Calculated properties

SiH₃SiH₂ adsorbed on the Mo(321) surface; rev-vdW-DF2 (remark: an adsorbate has partly split; some starts fell apart, so it may be short-lived); shortest Si–Mo bond length between adsorbate and surface: 2.54 Å; shortest H–Mo bond length between adsorbate and surface: 1.86 Å; r_max(Si–H), adsorbate-internal bonds: 1.75 Å; Si-Si bond length of the adsorbed species: 2.77 Å